Computed values

Ni(CH₂CHCH₂)₂ on the Ni/Si-terminated (111) surface of NiSi at an initial Cl coverage of 5.2 atoms nm⁻² (simulation cell of 1.16 nm² in the surface plane) was studied in rev-vdW-DF2 (remark: the layer rearranges into a higher form than its reference, and a lower one may exist; the search may have missed a lower arrangement of the layer), where its net Bader charge on the adsorbate equals -1.16 e, its work function change on adsorption equals -0.82 eV and its highest harmonic wavenumber of the adsorbate equals 3172 cm-1.
Within r2SCAN+rVV10, a surface N atom (bonded to 3 Al, and to Si of the adsorbate; 0.1 Å above the adsorbate-free surface's top heavy atom; one of 2 alike) beside reacted trisilylamine (split into H7NSi3 (on N) and 2 × H (on Al)) on bare AlN(10-10) (coverage 1.08 per nm²) (remark: other products may be lower) is found to have a shortest bond length N-Al of 1.90 Å, a longest bond length N-Al of 1.99 Å and a bond length N-Si (to the adsorbate) of 1.71 Å.
An ordered monolayer of the thiol C10H5F17S (R-SH → RS* + ½ H2, R = 1H,1H,2H,2H-perfluorodecyl) on clean Rh(111) was studied in optB88-vdW on rev-vdW-DF2 geometries (remark: this kind of calculation missed its lab check), where its packing density with the lowest energy per molecule (out of 2.3, 2.68 and 3.22) equals 3.22 molecules/nm².
the aqueous oxidation of the Si-H bond of Si(GeH3)3-H (a cluster model of SiGe) by H2O2 with HCl (3 further explicit waters, etchant at 1 mol/L, its parts already together, one-step oxidation) was studied in r2SCAN-D4/SMD//B3LYP-D4 (remark: this method missed its lab check; the change with temperature is unreliable), where its log10 of the Eyring rate per bond in s⁻¹ (80 °C, 1 mol/L of preassociated etchant) equals -0.9.
Within RPBE//rev-vdW-DF2, the surface reaction CH₂C(OH)CHCO_ads → CH₂C(O)CHCO_ads + H_ads on single-crystal Pt(111) is found to have an activation barrier from the adsorbed reactant of 0.63 eV and an energy of the transition state relative to the gas-phase reactant of -0.79 eV.
An O atom (in C5H12CuNO; bonded to C and Cu) of the adsorbed product of the step Si-H* + Cu(dmap)2 → Si-Cu(dmap)* + Hdmap (dmap = 1-dimethylamino-2-propoxo) on Si(100)-(2×1):H with H–Si–Si–H dimers (surface coverage 0.85 nm⁻²) was studied in HSE06 ΔSCF on r2SCAN+rVV10 geometries (remark: not checked against measurements; the product may have lower forms), where its core-level O 1s binding-energy shift (relative to O bonded to 2 H in gaseous H2O) equals -5.88 eV.
Within r2SCAN + transition-state theory, amorphous indium hafnium zinc oxide (In:Hf:Zn = 3:1:2 in atomic ratio) with interstitial hydrogen (model 4 (145 atoms/cell)) (remark: a learned potential made the glass; not checked against measurements) is found to have a ratio of the proton's diffusivity to the deuteron's (at 100 °C) of 3.9, a ratio of the proton's diffusivity to the deuteron's (at 200 °C) of 2.5, a ratio of the proton's diffusivity to the deuteron's (at 300 °C) of 1.9 and a ratio of the proton's diffusivity to the deuteron's (at 400 °C) of 1.7.
Within rev-vdW-DF2, the band of the torsion of OH2 bonded to La (mixed with the torsion of OH bonded to Si; one mode per cell) at the reacting site before the step La-O-H* + HfCl4 → La-O-HfCl3* + HCl (earlier: LaCp3 binds at O-H and loses Cp as CpH, then H2O replaces the grafted group's Cp with OH, releasing CpH (twice)) on OH-terminated α-cristobalite SiO₂(101) with 4.9 single Si-OH groups per nm² (lateral cell size 1.6 nm²) (remark: such values missed their lab check in r2SCAN+rVV10; other bonds also changed, which the equation doesn't show; less sure, as it couples to atoms that were held) is found to have a harmonic wavenumber of 418 cm-1.
Within hybrid DFT (HSE06), interstitial C near the interface of SiO₂ with the ±c faces of 4H-SiC (4.5 Å into amorphous SiO₂ from interface 2 (C face, (0001̄), of 4H-SiC), bonded to 1 O + 1 Si at charge +2 and to 1 O + 2 Si at charge -2) (remark: one site in one model; one charge is only metastable; includes a wider rearrangement of the stack; its rebonding leaves an atom further out short of a bond; involves a charge that breaks a bond of the interface's own; not converged with the cell's size; this method missed its lab check; includes rebonding) is found to have a mass-weighted displacement ΔQ between the charge states (-1/-2) of 16.2 amu^½ Å.
Within HSE06-D3(BJ)//r2SCAN+rVV10, the reaction PH3(g) + Cl* → PH2* + HCl(g) (exchange with a surface group; the molecule's H atom bonds to the surface group's Cl atom, and the rest of the molecule stays on the surface) at a surface Ga atom on GaP(110), otherwise clean (H on an adjacent P atom, 1.25 nm² surface cell) (remark: not checked against measurements; the barrier may be largely the molecule's release from another site; the saddle may be that of another motion) is found to have an activation barrier (from the adsorbed state) of 1.76 eV, a transition-state energy (relative to the separated reactants) of 0.47 eV, a reverse barrier (from the adsorbed products) of 0.04 eV and an overall barrier (largest rise from any state to a later one, desorption included) of 2.19 eV.
An O atom (neighbours Ga at 1.82 Å (which has 4 O), Ga at 1.86 Å (4 O), In at 2.19 Å (5 O); 3.24 Å from the defect) at an O vacancy holding one H (charge -1; as H on metal; the missing O was bonded to 1 In, 1 Ga and 2 Zn; nearest metals Zn at 1.8 Å, Zn at 1.9 Å, Ga at 2.1 Å, In at 2.4 Å and In at 3.4 Å) in amorphous In-Ga-Zn oxide (In:Ga:Zn = 2:3:1) was studied in HSE06 on r2SCAN geometries (remark: such values missed their lab check; a learned potential made the glass; metals trap two of the electrons, and in HSE06 such forms are almost never as stable as charge +1), where its quadrupole coupling C_Q of ¹⁷O equals 4.75 MHz and its field-gradient asymmetry η equals 0.65.
Within PBE0-D3(BJ)/SMD//B3LYP-D4 with 12 explicit outer waters, the ligand substitution reaction [Au(C₃H₄N₂)(H₂O)₃]³⁺ + C₃H₄N₂ → [Au(C₃H₄N₂)₂(H₂O)₂]³⁺ + H₂O in water (ligand, in any protonation state: pyrazole) (remark: the same calculation in ωB97M-V/SMD missed its lab check; the method's mean absolute error on like measurements is 3.3 log units) is found to have a log10 of the binding constant at 25 °C of 9.1.
An In atom (with a share of the trapped electrons; neighbours O at 2.09, 2.21, 2.30 and 2.38 Å; nearest metal In at 3.06 Å; 1.84 Å from the defect) at an O vacancy with one H 2.8 Å away (charge -1; as H on metal; the missing O was bonded to 4 In; the metals nearest to the vacant site are In at 1.8 Å, In at 2.1 Å, In at 2.1 Å, In at 2.6 Å and In at 3.7 Å) in amorphous form of In₂O₃ was studied in DFT (r2SCAN) (remark: such values missed their lab check, which had only other elements; a learned potential made the glass; it may ionize in a larger cell; metals trap two of the electrons, and in HSE06 such forms are almost never as stable as charge +1), where its quadrupole coupling C_Q of ¹¹⁵In equals -237 MHz and its field-gradient asymmetry η equals 0.60.
Within PBEsol on r2SCAN geometries, vacancy-mediated migration of Cr in Al₃Ni₂ in #164 (substitutional on the Al site, paired with V_Al) (remark: not checked against measurements; an upper bound; activation energies built on it missed their lab check) is found to have a migration barrier (within the (001) plane) of 0.62 eV, a upper bound on the migration barrier (in all three dimensions) of 1.14 eV and a top of the highest hop in which the guest moves (above the lowest guest-vacancy pair) of 0.62 eV.
Within PBE0-D4//rev-vdW-DF2, the sublimation Yb2(C5H5)4(NH2)2(s) → Yb2(C5H5)4(NH2)2(g) (molecular crystal, space group I222) (remark: the same calculation in rev-vdW-DF2 missed its lab check on differences between like compounds) is found to have a static sublimation energy (no vibrations) of 135.1 kJ/mol, a sublimation enthalpy at 298 K of 128.9 kJ/mol and a D4 dispersion part of the static sublimation energy of 130.9 kJ/mol.
Within DFT (r2SCAN), interstitial Si near the interface of SiO2 on Si(001) (model 3) (5.4 Å into the Si from interface 1, bonded to 4 Si at charge +2, bonded to 4 Si at charge -1) (remark: one site in one model; the defect moves or rebonds away from this site; its depth differs with its charge; the same calculation in HSE06 missed its lab check) is found to have a transition level above valence band of Si (+2/0) of 0.35 eV.